DFT results

Fe2O3(0001)/cubic GeTe(111) interface | r²SCAN+rVV10 | interface separation energy: 1.15 J m-2 | shortest nearest-neighbor distance across the interface: 1.94 Å | potential step due to the interface dipole: -1.53 eV